Computed values

Q: What does r²SCAN give for LuPdIn [No. 189]?
A: The interband ε2 (3 eV) is 9.5 and the interband ε2 (5 eV) is 6.9.

Task: estimate the r²SCAN result for Li4PtSiO6 [No. 5].
Answer: hole mass (at 3° from the normal to the ab plane) 3.2 m_e, hole mass (along b) 3.8 m_e and hole mass (at 3° from a) 8.4 m_e

Task: estimate the r2SCAN+rVV10 shifted to the HSE06 gap result for Ra3SrS4 [No. 65].
Answer: onset of direct absorption at 1 per μm 3.26 eV, theoretical onset above band gap 0.07 eV, onset of direct absorption at 10 per μm 3.89 eV, direct absorption at 589 nm 0.00 per μm and efficiency of an ideal solar cell 0.5 μm thick by direct absorption 2.5 %

Task: estimate the r2SCAN+rVV10 shifted to the HSE06 gap result for Rb2SrBe2H8 [No. 166].
Answer: refractive index at long wavelengths 1.74, electronic permittivity 3.03, refractive index at 589 nm 1.78, birefringence at long wavelengths 0.019, birefringence at 589 nm 0.024 and Abbe number 29

Q: What does r2SCAN+U give for Ni2CrV3(PO4)6 [No. 1]?
A: The hole mass (at 11° from c) is 4.7 m_e and the hole mass (at 16° from the normal to the bc plane) is 22 m_e.

Q: What does r²SCAN give for silver subfluoride (Ag2F)?
A: The wavelength (dip in reflectance) is 530 nm and the reflectance (dip in reflectance) is 11 %.

Task: estimate the r²SCAN result for Sc2PtZn2 [Cmmm].
Answer: electrons per atom (filled shells, Sc 3d) 2.0, band centre from the Fermi level (filled shells, Sc 3d) -2.10 eV, electrons per atom (filled shells, Pt 5d) 9.1, band centre from the Fermi level (filled shells, Pt 5d) -3.57 eV, electrons per atom (filled shells, Zn 3d) 9.9 and band centre from the Fermi level (filled shells, Zn 3d) -7.48 eV

Task: estimate the r²SCAN result for Mg3Pd5 [No. 55].
Answer: states at the Fermi level per eV per atom of its element (Pd 4d) 0.16

Q: What does r2SCAN+rVV10 give for C18H10F2N2O4 [No. 2]?
A: The bulk over shear modulus is 2.63, the longitudinal sound speed is 3.49 km/s, the transverse sound speed is 1.75 km/s, the mean sound speed is 1.97 km/s, the Debye temperature is 272 K and the minimum lattice thermal conductivity is 0.84 W/(m K).

Task: estimate the r²SCAN result for SrRhPdSb2 [No. 129].
Answer: states at Fermi level with spin-orbit coupling 0.54 per eV per atom

Task: estimate the r²SCAN result for Ag2CrO5 [No. 15].
Answer: volume 14.0 Å³ per atom

Task: estimate the HSE result for Cs2SeI2Br4 [No. 139].
Answer: theoretical band gap 0.95 eV

Q: What does r2SCAN+U give for KMoP2O7 [No. 14]?
A: The bulk modulus is 52 GPa.

Q: What does r²SCAN give for MnFeSi2 [P4/mmm]?
A: The volume is 10.4 Å³ per atom.

Q: What does r2SCAN+U give for BaBe2MnF8 [C2/m]?
A: The mean electron effective mass is 0.60 electron masses.

Q: What does r²SCAN give for Ti6O11(OH)2 (protonated hexatitanate) [No. 12]?
A: The nearest neighbours (O–H) is 0.97 Å and the nearest neighbours (Ti–O) is 1.75 Å.

Q: What does r²SCAN give for NiPd2Zn [No. 139]?
A: The interband ε2 (0.5 eV) is 32, the interband ε2 (0.75 eV) is 32, the interband ε2 (1 eV) is 25, the interband ε2 (1.25 eV) is 25, the interband ε2 (1.5 eV) is 28 and the interband ε2 (2 eV) is 28.

Q: What does r²SCAN give for Ti4Sn2BN [No. 164]?
A: The mean interband ε2 from 800 to 2500 nm is 27.

Q: What does r²SCAN give for ScTi2Cu6 [No. 166]?
A: The plasma frequency is 3.68 eV, the rms Fermi velocity is 3.21 ×10⁵ m/s, the resistivity times mean free path is 13.4 ×10⁻¹⁶ Ω m², the lowest plasma frequency is 3.64 eV, the highest plasma frequency is 3.77 eV and the resistivity times mean free path along best axis is 13.2 ×10⁻¹⁶ Ω m².

Task: estimate the r2SCAN+rVV10 shifted to the HSE06 gap result for AgCrP2S6 (silver chromium thiophosphate) [No. 13].
Answer: refractive index at long wavelengths 2.69, electronic permittivity 7.24, refractive index at 589 nm 3.07, birefringence at long wavelengths 0.438, birefringence at 589 nm 0.749 and onset of direct absorption at 1 per μm 2.37 eV

Task: estimate the r2SCAN+rVV10 result for Ag2CuIBr2 [No. 36].
Answer: formation energy -0.30 eV per atom

Task: estimate the r2SCAN+U result for MnRhO4 [No. 109].
Answer: states at the Fermi level per eV per atom of its element (Mn 3d) 0.045, states at the Fermi level per eV per atom of its element (Rh 4d) 0.28 and states at the Fermi level per eV per atom of its element (O 2p) 0.090

Q: What does r²SCAN give for Ca2Ni4RhSb3 [P-4m2]?
A: The resistivity times mean free path along worst axis is 71.8 ×10⁻¹⁶ Ω m².

Q: What does r2SCAN + SOC give for K3Li2Ba3Al4O2(BO3)6F [No. 190]?
A: The r2SCAN gap with the coupling is 4.74 eV.

Task: estimate the r2SCAN+U result for CeBiO2Cl2 [No. 99].
Answer: magnetisation 0.10 T

Q: What does r²SCAN give for Sr2CrO5 [C2/m] (remark: elastically unstable)?
A: The elastic constant (C44) is -28.1 GPa, the elastic constant (C55) is 15.3 GPa, the elastic constant (C66) is 0.3 GPa, the elastic constant (C15) is 9.1 GPa, the elastic constant (C25) is -0.4 GPa and the elastic constant (C35) is -11.8 GPa.

Q: What does r2SCAN+rVV10 give for Tl2MnZr2S6 [No. 12]?
A: The distance to the next valence band of its spin is 0.01 eV.

Q: What does r²SCAN give for ZnPdRh2O6 [No. 65]?
A: The mean spins with what they induce (Rh) is 0.83 μB.

Task: estimate the r²SCAN result for Cs4SrHg3F12 [No. 229].
Answer: nearest neighbours (Hg–F) 2.27 Å, nearest neighbours (Sr–F) 2.36 Å and nearest neighbours (Cs–F) 3.27 Å

Q: What does r²SCAN give for Pd5Zn [No. 12]?
A: The field gradient Vzz (Zn) is 2.13 ×10²¹ V/m², the field gradient's asymmetry (Zn) is 0.68, the quadrupole coupling size (Zn) is 6.30 MHz and the highest NQR line (Zn) is 1.76 MHz.

Q: What does r2SCAN+U+rVV10 give for CuCoBr4 [No. 82]?
A: The formation energy is -0.47 eV per atom.

Q: What does r²SCAN give for Ba6Sr8Ca [R-3]?
A: The shear modulus is 5.0 GPa, the Young's modulus is 12.9 GPa, the Poisson ratio is 0.29, the density is 2.86 g/cm³, the hydrostatic bulk modulus is 10.0 GPa and the universal anisotropy index is 1.8.